| formula | symmetry | theory | E_f [eV/atom] |
|---|---|---|---|
| LaMg4Ir | Pmma | DFT-r2SCAN | -0.3 |